bare W(100), one impact of a neutral 8 eV He atom, incident along the normal, on a line that passes 0.55 Å from W at the top and 1.49 Å from W 1.5 Å below the top, slab at 0 K, depths below the host's highest atom, negative above it by r²SCAN molecular dynamics (remark: one trajectory, not a mean) -> gain in potential energy (at 0.7 fs) 0.03 eV, gain in potential energy (at 4 fs) 0.10 eV, gain in potential energy (at 7.3 fs) 0.27 eV, gain in potential energy (at 10.7 fs) 1.28 eV, gain in potential energy (at 14.4 fs) 6.85 eV, gain in potential energy (at 16.5 fs) 3.00 eV
bare Si(100), with buckled dimers (p(2×2)), one impact of a neutral 50 eV Ar atom, incident at 30° from the normal, on a line that passes 0.40 Å from Si 0.7 Å below the top and 1.33 Å from Si 1.4 Å below the top, slab at 0 K, depths below the host's highest atom, negative above it by r²SCAN molecular dynamics (remark: one trajectory, not a mean) -> gain in potential energy (at 243.5 fs) 17.38 eV, gain in potential energy (at 369.5 fs) 12.73 eV
bare Pt(111) surface, one impact of a neutral 14.3 eV Xe atom, angle to normal: 45°, impact parameters: 1.84 Å and 1.91 Å (two top-layer Pt atoms), slab temperature: 0 K, depth origin: topmost host atom, positive downward by r²SCAN molecular dynamics (remark: one trajectory, not a mean) -> gain in potential energy (at 90.2 fs) 3.72 eV, gain in potential energy (at 108.2 fs) 4.43 eV, gain in potential energy (at 116.3 fs) 4.80 eV, gain in potential energy (at 129.3 fs) 3.60 eV, gain in potential energy (at 170.5 fs) 3.76 eV, gain in potential energy (at 210.8 fs) 4.47 eV